Q: What does MACE-MPA-0 (machine-learned potential) give for orthorhombic ordered Ge0.75Si0.25O2 [Pmm2, no. 25]?
A: The ΔE relative to the Immm configuration is 3.492 meV/atom.

Q: What does PBEsol give for 1:2 ordered perovskite Ba3MgNb2O9?
A: The electron effective mass is 0.73 m₀.

Task: estimate the LDA result for trigonal Cu2ScAlO4 (copper scandium aluminum oxide) [P-3m1, no. 164].
Answer: electron effective mass 0.61 m₀

Q: What does PBE give for trigonal MnHgSSe [P3m1, no. 156] (at 1 GPa) (remark: doubtful)?
A: The D(E) averaged from about 0.2 eV below to about 0.2 eV above EF is 0.045 states/eV per atom and the near-EF spin polarization is 38.30 %.

Q: What does LDA+SOC give for GeSe [F-43m]?
A: The D(E) averaged from about 0.2 eV below to about 0.2 eV above EF is 0.213 states/eV per atom and the average Fermi velocity is 3.917 10⁵ m/s.

Task: estimate the revPBE result for trigonal Li2ScAlO4 (lithium scandium aluminum oxide) [P-3m1, no. 164].
Answer: electron effective mass 0.46 m₀

Task: estimate the r²SCAN result for monoclinic W3ZrSi5 (tungsten zirconium silicide) [Cm, no. 8].
Answer: formation energy per atom -0.2 eV atom⁻¹

Task: estimate the GW (G0W0@PBE) result for tetragonal AlBN2 [P-4m2, no. 115].
Answer: calculated Eg^dir 4.472 eV